## RbNaMgO2, slab cut parallel to the (001) plane, ~9 Å thick, indexed on the ordered crystal's axes, outermost Rb replaced by K
HSEsol+SOC results
calculated band gap: 3.06 eV

## In4GaAs3Sb2 (R3m)
HSE12+SOC results
remark: doubtful: the gap is so narrow that the bands may be crossed or inverted
calculated band gap: 0.10 eV

## orthorhombic Rh3Ga (Pmmn), (100) surface plane, 4.4 Å slab
rev-vdW-DF2 results
calculated band gap: 0.00 eV

## trigonal Pt2Pd7 (P-31m), (11-20) surface plane, 7.1 Å slab
r2SCAN meta-GGA results
calculated band gap: 0.00 eV

## orthorhombic TiTaW2 (Imm2), (010) surface plane, 6.8 Å slab
r2SCAN meta-GGA results
calculated band gap: 0.00 eV

## rhombohedral Ta4SeS7 (R3m)
DFT-LDA results
calculated band gap: 0.00 eV

## orthorhombic ZrSb (Cmcm), (010) surface plane, 15.6 Å slab
HISS results
calculated band gap: 0.00 eV

## tetragonal RuPtNi2 (I-4m2)
HSE06 hybrid DFT results
calculated band gap: 0.00 eV

## tetragonal ZrIn2Al (I4/mmm), (100) surface plane, 8.2 Å slab
r2SCAN+D3(BJ) results
calculated band gap: 0.00 eV

## TaNiAl2, slab cut parallel to the (110) plane, ~8 Å thick, indexed on the ordered crystal's axes, outermost Al replaced by Ti
DFT (PBEsol) results
calculated band gap: 0.00 eV

## rhombohedral IrF3 (R-3c), (11-20) surface plane, 9.9 Å slab
HISS+SOC results
calculated band gap: 3.30 eV

## monoclinic YScSi3Ge3 (C2/m)
HSE06 hybrid DFT results
calculated band gap: 0.00 eV

## monoclinic Nb2W2Mo3 (C2/m), (100) surface plane, 5.0 Å slab
r2SCAN+SOC results
calculated band gap: 0.00 eV

## Nb8Ir (Fmmm)
HSEsol results
calculated band gap: 0.00 eV

## monoclinic Y2CoNiSn (Pm)
MS-B86bl results
calculated band gap: 0.00 eV

## trigonal HfSn2Se6 (P-31m)
DFT (PBEsol) results
calculated band gap: 0.18 eV